First-principles data

crystal	symmetry	functional	remark	mixing enthalpy with respect to Pmmm Sc3InN4 and Pmmm Al3InN4 [meV per atom]
ScAl2InN4	Pmmm	B3LYP	doubtful: it includes the strain energy of another functional's geometry	131.0